DFT results

The recoil ejection of HfF4 from the surface of initially bare monoclinic HfO2(-111), then modified (O replaced by 2 F: 5.3 per nm²) (kick along the outward normal to the group HfF4 as a whole with ligands that it shared with its neighbours, which has 3 Hf-O, 1 Hf-F and 4 F-Hf bonds to the surface and whose Hf lies 1.86 Å below the highest atom, 1.31 nm² cell at 0 K) was studied in r2SCAN molecular dynamics (remark: not checked against measurements; may be off, as the trajectory didn't conserve energy well), where its residual outward E_trans of escaped HfF₃ (est., E_recoil = 15.76 eV) equals 0.38 eV.